Computed values

Formula, Symmetry, System, Theory, Remark, Result
InGaZnO₄ (amorphous), -, "reaction Zn-O + H2S → Zn-SH + H-O of one molecule with one Zn-O bond, at one 1.97 Å bond picked for a low transition state and for a low product, with the attacked Zn bonded to 4 O, and the leaving O to 2 Zn and 2 In at angles of 84°, 113° and 166° to the bond", r²SCAN+rVV10, "barely checked against measurements; a learned potential made the glass; other bonds change too; probably about 0.2 eV too low, to judge by coupled cluster on molecules; the search is unsure in glasses with a metal; includes the molecule's move from another atom, where it may react more easily; the attacked bond doesn't fully break", activation energy relative to the molecule's lowest-energy state next to the bond 0.19 eV
a free-standing (001) film of 7 cation layers cut from polar orthorhombic (Pca21) ZrO2, -, "polar axis c, bare, faces named by its polarization as cut", r²SCAN on r²SCAN+rVV10 geometries, "not checked against measurements; the film left that phase as it relaxed, and what it became depends on the search", vacuum level of the positively polarized surface relative to the negatively polarized surface 0.02 eV
amorphous In-Ga-Zn-O (In:Ga:Zn = 1:4:1), -, "Zn atom (neighbours O at 1.94, 2.02, 2.03 and 2.04 Å; nearest metal In at 3.03 Å; 2.08 Å from the defect) at an O vacancy holding one H (charge 0; as H on metal; the missing O was bonded to 2 Ga and 1 Zn; nearest metals Ga at 1.8 Å, Ga at 1.9 Å, Zn at 2.1 Å, Zn at 3.5 Å and In at 3.7 Å)", LAK on r²SCAN geometries, a learned potential made the glass; it may ionize in a larger cell; this form is never the stable one in HSE06, integrated s spin density within the atom's PAW sphere 0.005 electrons; atomic p spin population (PAW sphere) 0.008 electrons; l = 2 spin population in the atom's PAW augmentation sphere 0.011 electrons
Mo2C, Pbcn, "cleavage on the (100) plane, ζ-Fe2N-type structure, axes a < c < b, a cut that shares one atomic plane's atoms between the two sides, with C outermost on both sides", PBEsol on rescaled r²SCAN geometries, "not checked against measurements; this cut was chosen for its relaxed work, and a flat one may break fewer bonds", unrelaxed cleavage energy (total for both faces) 7.58 J m⁻²; maximum traction under rigid separation (estimated at the r2SCAN peak-traction opening) 52.6 GPa
H₂PO₄⁻-mediated Si–N bond breaking in the Si(NHSiH₃)(OH)₂-NHSiH₃ cluster model of silicon nitride in water, -, "3 additional explicit water molecules, 1 M etchant, associative mechanism", B3LYP-D4/C-PCM, this method missed its lab check; ωB97M-V's Si-N barriers are far below those from measured etch rates, free energy rise between the two structures that determine the ωB97M-V barrier (25 °C) 57.1 kJ mol⁻¹
CH3NCH2 adsorbed on Si-terminated Mo3Si(110) precovered with 11.8 Si per nm², -, 1.35 nm² cell, rev-vdW-DF2, -, "shortest C-Si distance (adsorbate C, surface Si) 1.93 Å; shortest N-Si distance (adsorbate N, surface Si) 1.73 Å; r_max(C–H), adsorbate-internal bonds 1.11 Å; d_C–N of the adsorbed species 1.46 Å"
adsorbate-free Ta(110), -, "Si atom (in C6H18N3Si; bonded to 3 N, and to Ta of the surface) of reacted SiH(NMe2)3 (split into C6H18N3Si (on Ta) and H (on Ta)), surface concentration Γ = 0.81 nm⁻²", RPBE ΔSCF on r²SCAN+rVV10 geometries, "its lab check passed, but had no case like this; other products may be lower", BE(Si 2p3/2) relative to the Fermi edge with single-line experimental calibration 100.67 eV
non-crystalline In-Ga oxide of metal composition In:Ga = 1:5, -, "O vacancy (charge +1; the missing O was bonded to 1 In and 2 Ga; nearest metals In at 2.1 Å, Ga at 2.2 Å, Ga at 2.4 Å, Ga at 2.8 Å and Ga at 2.8 Å)", HSE06 on r²SCAN geometries, not checked against measurements; a learned potential made the glass; this form is never the stable one in HSE06, "standard deviation σ of the entire In, Ga and H hyperfine pattern in ESR 714.9 mT; second-moment width √M_2 of the full In, Ga and H ESR hyperfine envelope omitting the nucleus with the largest share of M_2 6.2 mT; normalized participation ratio of the spin density (~180-atom cell) 0.020"
"OH/H-terminated Ge(100)-(2×1) (one of each per dimer, all OH on the same side of the dimer row)", -, "band of the bend of GeH bonded to three Ge (2 modes per cell) at the reacting site before the step O-H* + Hf(NMe2)4 → O-Hf(NMe2)3* + HNMe2, computational cell 1.3 nm² in area", rev-vdW-DF2, not checked against measurements, infrared band strength per cell for out-of-plane polarisation 0.4 km/mol
zinc blende Zn₀.₆₇Mg₀.₃₃O with S on 4.17% of the anion sites, -, "fully relaxed Zn₃₂Mg₁₆O₄₆S₂ supercell, one special quasi-random structure", r²SCAN+rVV10, -, effective coordination number of S 4.0; mean S bond length 2.254 Å
monoclinic gallium(III) oxide, -, "Rh on the Ga site, charge +1, spin 1/2, on the Ga site with 6 O at a mean 2.00 Å, about Cs symmetry, nucleus: O with 2 Ga at 1.88 Å and 1 Rh at 1.93 Å, 1.93 Å from the atom with the most spin", HSE06 hybrid DFT, -, ¹⁷O A_iso -18.3 MHz; ¹⁷O dipolar hyperfine coupling T (A∥ = a_iso + 2T) -26.6 MHz; quadrupolar coupling constant χ of oxygen-17 4.58 MHz; quadrupolar asymmetry parameter η_Q 0.86; Voronoi atomic spin population ρ 0.153 electrons; PAW-sphere s spin population of the atom 0.003 electrons
β-Si3N4(0001) with 6.0 NH2 and 6.0 NH per nm², -, "band of the Si-N stretch of NH2 bonded to Si (2 modes per cell) at the reacting site after the step N-H* + SiPh(OMe)3 → N-SiPh(OMe)2* + MeOH, 1.5 nm² cell", DFT (PBEsol), the product may have lower forms, mean length of the bonds involved in the stretch 1.732 Å
Mg_Ga near the interface of pseudomorphic Al₀.₂₅Ga₀.₇₅N on GaN(0001), -, "4.0 Å into the Al0.25Ga0.75N from interface 1, the Ga face, (0001), of GaN against Al0.25Ga0.75N", HSE06 hybrid DFT, one site in one model; shallow levels aren't counted, thermodynamically stable charge state for E_F at the GaN valence band maximum 0.00 e; most stable defect charge when the Fermi energy is at the bottom of the GaN conduction band -1 e
"2L-SnS₂ (antiparallel, AbC AcB → AbC BaC sliding)", -, "ε_biaxial = +2%, registry given bottom first, anions in caps", optB86b-vdW, not checked against measurements; this method probably binds layers somewhat too strongly, interlayer binding energy 19.81 meV Å⁻²; potential energy barrier for sliding one layer over the other 21.91 meV per unit cell; area-normalized sliding barrier 1.806 meV Å⁻²
theta-aluminum oxide, #12, "Hf on the Al site next to the Al vacancy, charge 0, spin 1, on the Al site with 4 O at a mean 1.77 Å and the Al site with 4 O at a mean 1.77 Å, about Cs symmetry, nucleus: Al with 6 O at 1.86 to 2.02 Å, 1.89 Å from the atom with the most spin, mean of 2 alike", HSE06 hybrid DFT, the ground state is unsure; the isotropic part lacks core polarization, a_iso(²⁷Al) -10.9 MHz; b(²⁷Al) = (A_∥ − A_iso)/2 0.57 MHz
"HO₂⁻ cleavage of the Si–N bond in Si(NH₂)(OH)₂–NHSiH₃ (Si3N4 cluster model) in aqueous solution, without O–O bond scission", -, "3 additional explicit water molecules, 1 M etchant, associative mechanism", ωB97M-V/C-PCM//B3LYP-D4, this method missed its lab check, "Gibbs free energy of the reactant complex relative to the separated reactants at 25 °C -4.8 kJ mol⁻¹; G(TS1) − G(separated reactants) for Si–O formation at 25 °C 28.9 kJ mol⁻¹; relative Gibbs energy of intermediate 1 (adduct, 25 °C, separated reactants = 0) 9.4 kJ mol⁻¹; ΔG of TS2 vs. separated reactants (H transfer, 25 °C) 38.4 kJ mol⁻¹; ΔG(IM2) relative to isolated reactants (adduct, T = 25 °C) 31.4 kJ mol⁻¹; free energy of the third transition state (Si-N bond breaking) with respect to the isolated reactants at 25 °C 29.1 kJ mol⁻¹"
gas-phase dissociative ionization e⁻ + SeMe(NHtBu) → SeMe⁺ + NHtBu + 2 e⁻, -, -, B2GP-PLYP-D3(BJ)//ωB97X-D3(BJ), not checked against measurements, 0 K thermochemical limit for the reaction 11.08 eV
copper dialuminide (CuAl₂), #140, "free-standing (101) nanofilm (thickness 1.12 nm), atomic layers: 18, termination: Al on Cu (both surfaces), as-cut outer layer spacing: 0.34 Å, adsorbate: Cl (ordered, top surface), coverage: 4.3 atoms/nm², temperature: 300 K, current direction: [1-1-1]", r2SCAN meta-GGA, not checked against measurements; for the clean film: partly reconstructed from the ideal cut, ballistic conductance ratio G/G_clean (same crystallographic direction) 0.800
amorphous In-Ga-Zn-O (In:Ga:Zn = 2:3:1), -, "O atom (bonded to 3 In and 1 Ga; 3.68 Å from the defect) at interstitial H (charge -1; as H on metal; nearest metals Ga at 1.9 Å, In at 1.9 Å, Ga at 3.0 Å, Ga at 3.2 Å and Ga at 3.3 Å)", HSE06 on r²SCAN geometries, "such values missed their lab check; a learned potential made the glass; usually not the lowest form at this charge; the sign means little, as η is near 1", NQCC C_Q for ¹⁷O -3.48 MHz
ScF₃(100) at its fivefold site, -, "reaction Sc(acnac)3* → Sc vacancy + Sc(acnac)3(g) (acnac = 4-iminopent-2-en-2-olate) at a top Sc atom (originally bonded to 5 F), periodic surface cell, 1.62 nm² in area", ωB97M-V//r²SCAN+rVV10, not checked against measurements; a state may be metastable; crowded by its periodic images; includes a rearrangement of the surface; the vacancy's form may be peculiar to r2SCAN+rVV10, energy required for desorption of the etch product 4.25 eV
"N₂ adsorbate on the (110) face of fluorinated rutile TiO₂, 5.2 terminal F/nm² and 5.2 bridging F/nm²", -, associative (non-dissociative) adsorption at 0.87 nm⁻², r²SCAN+rVV10, "the surface is metastable, as it has a lower form", minimum non-bonding separation of adsorbate N from surface Ti 3.91 Å; largest change in N–N bond distance upon adsorption 0.000 Å
the first transition state in the aqueous cleavage of the Si-Si bond of Si(SiH3)2(OH)-SiH3 (a cluster model of silicon) by OH⁻, -, "4 further explicit waters, etchant at 1 mol/L, associative path; at this point: Si-O forms and H transfer", B3LYP-D4/C-PCM, -, Si(central)–Si(leaving) bond length 2.349 Å; unsigned wavenumber of the imaginary mode 783 1/cm; Si···O distance for the bond being formed 2.718 Å; angle of the bond being formed to the leaving-group bond 75 °
short-circuited W(110)/HfO₂(001)/W(110) capacitor with a polar Pca2_1 film, -, "8 cation planes, bcc W electrodes strained to the film, abrupt interfaces, single domain, P relative to cubic fluorite, top interface with 1/2 O removed and 1/2 N added per outermost cation, P pointing toward the top interface", r²SCAN+rVV10, not checked against measurements, "zero-field OOP polarization of the mid-film geometry (ref. cubic fluorite) 51.4 μC cm⁻²; electric displacement field at the center of the film 50.5 μC cm⁻²; perpendicular strain ε_⊥ at the centre of the film, measured from bulk with the same in-plane lattice 0.0 %; average out-of-plane polar off-centering of cations relative to anions in the bulk 0.29 Å"
the aqueous reaction H2O2 + GeF3(NH2) → NH3 + GeF3(OOH), -, "undissociated molecules at 1 mol/L in pure water, no explicit solvent", DLPNO-CCSD(T)/CBS//B3LYP-D4 plus ωB97M-V/SMD solvation, checked against only a few measurements, Gibbs free energy change for the reaction at 25 °C 32.7 kJ mol⁻¹
F diffusion along the (11-22)[1-100] symmetric tilt grain boundary in hcp Ru, -, -, r2SCAN meta-GGA, this method missed its lab check, F interstitial migration barrier along [1-100] 1.40 eV; F interstitial migration barrier along [11-2-3] 0.67 eV
bare Au(111) substrate, -, "ordered monolayer of the alcohol C10H5F17O (R-OH → RO* + ½ H2, R = 1H,1H,2H,2H-perfluorodecyl), 1-molecule cell, 2.75 molecules/nm²", BEEF-vdW on rev-vdW-DF2 geometries, this kind of calculation missed its lab check; such changes were mostly too negative; without the herringbone reconstruction, overlayer-induced change in work function ΔW 0.74 eV
4H-silicon carbide, -, "Au on the Si site, 4H polytype, charge -1, spin 1, on the hexagonal site of Si, about Cs symmetry, nucleus: Si with 4 C at 1.81 to 1.90 Å, 3.06 Å from the atom with the most spin, mean of 3 alike", PBEsol on HSE06 geometries, the ground state is unsure; the isotropic part lacks core polarization, isotropic hyperfine constant a(²⁹Si) -7.09 MHz; A_dip(²⁹Si) (A∥ = A_iso + 2A_dip) -0.69 MHz
amorphous In-Ga-Zn oxide (In:Ga:Zn = 10:1:1), -, "O atom (bonded to 3 In and 1 Zn at 2.00 to 2.21 Å), defect-free, quenched sample 5", r²SCAN with semicore states, such values missed their lab check; a learned potential made the glass, NQCC C_Q for ¹⁷O -1.81 MHz
polar orthorhombic (Pca21) Hf0.75Zr0.25O2 with Mg on 6.25% of the cation sites and compensating vacancies on 3.12% of the O sites, -, "stress-free, one quasi-random Hf23Zr7Mg2O62 cell", r²SCAN+rVV10, -, mean Z* of Mg 2.27 e; mean Z* of Hf 5.16 e; mean Z* of Zr 5.24 e; mean Z* of O -2.58 e
rhenium (Re), #194, "free-standing (0001) nanofilm (thickness 0.22 nm), 1-atomic-layer slab, [1-100] transport direction, 300 K", RPBE on rescaled r²SCAN geometries, not checked against measurements; the relaxation wasn't fully converged, "ballistic Landauer conductance per width 9.30 G₀/nm; Sharvin conductance per unit area 3.20 ×10¹⁵ S/m²; ballistic conductance per area normalized to the bulk value 2.91; bulk-normalized conductivity (CRTA, same τ as bulk) 4.45; percentage of ballistic conductance carried by majority-spin electrons 46 %"
Si₂H₆(ads) → SiH₃SiH₂(ads) + H(ads) on Mo(110) at an I precoverage of 6.2 nm⁻², -, slab area 1.12 × 10⁻¹⁴ cm² per cell, rev-vdW-DF2, the saddle is mainly another motion than the bond's breaking; a reactant or product has no intact minimum, "silicon-hydrogen distance in the activated complex (bond being broken) 1.56 Å; absolute value of the transition-state imaginary frequency, frozen slab 39 1/cm; q_Bader(ads) at the TS -0.10 e; zero-point energy correction to the forward activation energy -0.01 eV"
"Si(110), with one H on each top Si atom", -, "ordered monolayer of the alkyne C10H18 (Si-H* + R-C≡CH → Si-CH=CHR*, R = octyl), 4.79 molecules per nm², 2 per cell", rev-vdW-DF2, not checked against measurements, "ΔE_rxn per molecule (vs uncoated surface + gas, negative if favourable) -2.59 eV; SAM formation energy per area vs the unfunctionalized surface and gas-phase precursor (favorable when negative) -12.4 eV/nm²"